DFT results

| Compound | Space group | System | observed | Method | Remark | Result |
|---|---|---|---|---|---|---|
| Zn3CdTe4 | P-43m, no. 215 | - | - | GGA-PBEsol | - | formation energy per atom -0.4 eV atom⁻¹ |
| CuAu-ordered Ga2SbAs | - | - | - | GGA-PBE | - | maximum zone-centre vibrational frequency of the computational cell 220.0 cm⁻¹ |
| YPtGa3 | I-4m2, no. 119 | neutral Pt_Ga (5-fold site), 25-site supercell | - | r²SCAN | - | average outward displacement of the defect's nearest neighbors 0.017 angstrom; maximum host-atom displacement Δr_max 0.289 angstrom |
| zinc-blende aluminum monophosphide | F-43m, no. 216 | - | band gap = 2.43 eV (zinc blende, 298 K) | HSE06@PBE | - | theoretical widest gap in the density of states around EF 2.407 eV; theoretical energy gap between occupied and unoccupied states 2.407 eV |
| CuZnO2 | P3m1, no. 156 | neutral V_Zn, 36-atom cell, chemical potentials of the pure elements | - | GGA-PBEsol | - | formation enthalpy 4.2 eV |
| (110) rock-salt caesium chloride surface | Fm-3m, no. 225 | 12.2 Å slab | CsCl (Pm-3m): ionisation energy = 7.71 eV (photoelectric threshold) | GGA-PBE | - | ionization potential 5.5 eV |
| TaNb5Fe7 | R3m | - | - | GGA-PBEsol | - | magnetic moment per atom 0.6 μ_B/atom |
| strontium hafnium oxide (SrHfO3) | Imma, no. 74 | F_O (4-fold site), dopant: F, 8.33% | - | r²SCAN | - | lattice parameter a 5.809 angstrom; length of lattice vector b 8.079 angstrom; length of lattice vector c 5.845 angstrom; average distance from the dopant site to its 2 nearest neighbors 2.204 angstrom; relative change in mean atomic volume 0.930 % |
| Pt2Al3 | P-3m1, no. 164 | (0001) biaxial strain, ε∥ = -0.8% | - | GGA-PBEsol | - | mean density of states in a window of roughly ±0.4 eV centred on EF 0.185 states/eV per atom |
| (11-20) PbCdTe2 surface | R-3m, no. 166 | 4.4 Å slab | - | LDA | - | electron affinity 4.2 eV |
| W2MoS6O3 | Cmmm, no. 65 | - | - | GGA-PBEsol | doubtful: the cell and its end members may not have kept one structure | energy relative to the composition-weighted average of W2MoO9 and W2MoS9 in their Cmmm forms -0.784 meV/atom |
| Tm2CdS4 thiospinel | - | - | optical gap = 2.4 eV (spinel, approximate, optical absorption) | LDA | - | theoretical energy band gap 0.0 eV |
| Fe3Co2Pd | Cmmm, no. 65 | - | - | MACE-MPA-0 (machine-learned potential) | doubtful: it relaxed to a cell whose proportions differ from the given one's by over 8% | cell volume per atom 13 Å3/atom |
| (001) delta′-dititanium nitride surface | I41/amd, no. 141 | 8.9 Å slab | - | BLYP | - | mean density of states in a window of roughly ±0.2 eV centred on EF 0.602 states/eV per atom |
| Ga4Al2N5P | P3m1, no. 156 | neutral V_N (site 3 of 5), 36-atom cell, chemical potentials of the pure elements | - | r2SCAN+SOC | doubtful: it includes the strain energy of another functional's geometry | formation enthalpy 3.5 eV |
| Li2MnCoP2 | P-4m2, no. 115 | Zn_Co, 1 out of 8 | - | GGA-PBE | - | lattice parameter a 3.708 angstrom; length of lattice vector c 5.917 angstrom; average distance from the dopant site to its 4 nearest neighbors 2.393 angstrom; relative change in mean atomic volume 0.688 % |